Relaxed structures from a DFT study of gaseous Mo(CO)5(py); name: pentacarbonyl(pyridine)molybdenum

They can include metastable forms and fragments. An ion may have rearranged or come apart. Learned potentials proposed many of the starting structures.

The neutral form of Mo(CO)5(py) (10 C, 5 H, 1 Mo, 1 N and 5 O atoms, singlet), relaxed in ωB97X-D3(BJ):
22
pbc="F F F"
Mo 1.585 0.273 -0.517
C 3.442 0.59 -1.123
O 4.522 0.776 -1.476
C 1.186 -0.602 -2.326
O 1.009 -1.082 -3.35
C 2.057 1.162 1.269
O 2.359 1.663 2.253
C 2.183 -1.545 0.216
O 2.563 -2.549 0.612
C 1.072 2.106 -1.279
O 0.831 3.133 -1.722
C -1.617 0.182 -0.608
C -2.938 -0.027 -0.223
C -3.195 -0.55 1.043
C -2.113 -0.843 1.871
C -0.825 -0.601 1.404
N -0.574 -0.097 0.187
H -1.376 0.59 -1.591
H -3.747 0.22 -0.914
H -4.22 -0.728 1.377
H -2.256 -1.254 2.873
H 0.048 -0.817 2.024

The cation of Mo(CO)5(py) (10 C, 5 H, 1 Mo, 1 N and 5 O atoms, charge +1, doublet), relaxed in ωB97X-D3(BJ):
22
pbc="F F F"
Mo 1.56 0.266 -0.508
C 3.507 0.599 -1.141
O 4.571 0.782 -1.487
C 1.111 -0.538 -2.392
O 0.885 -0.948 -3.422
C 2.056 1.076 1.361
O 2.352 1.493 2.37
C 2.17 -1.56 0.321
O 2.526 -2.531 0.78
C 0.997 2.1 -1.355
O 0.709 3.082 -1.838
C -1.583 0.183 -0.628
C -2.901 -0.023 -0.243
C -3.158 -0.537 1.029
C -2.078 -0.824 1.864
C -0.791 -0.588 1.401
N -0.536 -0.092 0.174
H -1.351 0.583 -1.616
H -3.71 0.218 -0.935
H -4.184 -0.711 1.363
H -2.225 -1.227 2.868
H 0.073 -0.802 2.032

The anion of Mo(CO)5(py) (10 C, 5 H, 1 Mo, 1 N and 5 O atoms, charge -1, doublet), relaxed in ωB97X-D3(BJ):
22
pbc="F F F"
Mo 1.576 0.268 -0.513
C 3.424 0.577 -1.113
O 4.518 0.759 -1.469
C 1.166 -0.601 -2.32
O 1.003 -1.082 -3.35
C 2.042 1.148 1.277
O 2.366 1.655 2.255
C 2.159 -1.552 0.221
O 2.551 -2.56 0.604
C 1.066 2.101 -1.27
O 0.853 3.139 -1.711
C -1.618 0.193 -0.627
C -2.919 -0.015 -0.241
C -3.223 -0.548 1.048
C -2.093 -0.836 1.871
C -0.817 -0.603 1.42
N -0.518 -0.085 0.169
H -1.394 0.601 -1.617
H -3.718 0.239 -0.947
H -4.249 -0.724 1.381
H -2.221 -1.248 2.878
H 0.044 -0.826 2.056
